Simulation summary

| Crystal | System | Method | Remark | Result |
|---|---|---|---|---|
| amorphous SiO2 surface with 1.4 free OH/nm² | etch step (*O)3Si(OH) + H2O(g) → (*O)2Si(OH)2 + *OH (H2O breaking the Si-O back bond, with a neighbouring group of the surface as the proton's relay), at the Si that starts bonded to O at 1.62, O at 1.64, O at 1.64 and O at 1.66 Å, whose 1.64 Å bond breaks, 1.45 nm² cell | r2SCAN+rVV10 | one patch of a glass that a learned potential made; one site of one small amorphous model; the surface is metastable, as it has a lower form | ΔZPE_ads (before reaction) 0.14 eV |
| (110)-oriented MgF2 surface | ligand transfer F* + SnCl4 → Cl* + SnFCl3, which hands Cl to a top Mg atom (originally bonded to 5 F), 1.58 nm² cell | r2SCAN+rVV10 | - | zero-point vibrational energy correction to the adsorption energy before reaction 0.03 eV |
| β-Si3N4(0001) slab with 6.0 NH2 and 6.0 NH surface sites per nm² | reaction N-Zr(NMe2)3* + N2H4 → N-Zr(NMe2)2(NHNH2)* + HNMe2 (co-reactant's ligand exchange; following N-H* + Zr(NMe2)4 → N-Zr(NMe2)3* + HNMe2; the grafted Zr is bonded to one NH and one NH2 of the surface), 1.50 nm² cell | r2SCAN+rVV10 | includes a rearrangement of the surface | ΔE_ZPE for reactant adsorption before reaction 0.04 eV |
| (2×1) Si(100) with Cl on every dimer atom, one each | etch step (*O)(*Si)(*SiCl)SiCl + Cl(g) → (*O)(*SiCl)SiCl2 + *Si• (Cl• breaking the Si-Si back bond; O inserted in one of its back bonds), 1.18 nm² cell | r2SCAN+rVV10 | without the halogen atom's spin-orbit coupling | zero-point vibrational energy correction to the adsorption energy before reaction 0.01 eV; reaction ZPE change, ΔZPE_rxn (product minus separated reactants) 0.03 eV |
| hydroxylated (111) surface of bixbyite-type In2O3, bearing 3.4 bridging OH groups per square nanometre | reaction OH* + phenol → OPh* + H2O (surface group's replacement), 1.78 nm² cell | r2SCAN+rVV10 | - | ΔE_ZPE of adsorption, prior to reaction -0.01 eV |
| bare monoclinic-phase ZrO2(-111) | reaction SiH(NMe2)3 → SiH(NMe2)2* + NMe2* (dissociative adsorption), 1.33 nm² cell | r2SCAN+rVV10 | - | ΔE_ZPE for reactant adsorption before reaction -0.01 eV; ZPE(product) − ZPE(separated reactants) 0.01 eV |
| (100)-oriented LiF surface | ligand transfer F* + TiBr4 → Br* + TiFBr3, which hands Br to a top Li atom (originally bonded to 5 F), 1.18 nm² cell | r2SCAN+rVV10 | - | zero-point vibrational energy correction to the adsorption energy before reaction 0 eV; zero-point contribution to the reaction energy with reactants and products both at infinite separation 0.00 eV |
| AlN(10-10) surface with every top-layer Al capped by one NH2 and every top-layer N capped by one H | reaction N-H* + SiCl4 → N-SiCl3* + HCl (first ligand exchange), 0.93 nm² cell | r2SCAN+rVV10 | - | ΔE_ZPE of adsorption, prior to reaction 0.09 eV; ΔE_ZPE of the overall reaction, from separated reactants to separated products -0.11 eV |